BaMnSi in P4/nmm by r2SCAN+D3(BJ) => electronic density of states near the Fermi level (within about 0.2 eV) 0.708 states/eV per atom, degree of spin polarisation around E_F -19.17 %, largest single-site spin moment (m_max) 3.776 Bohr magnetons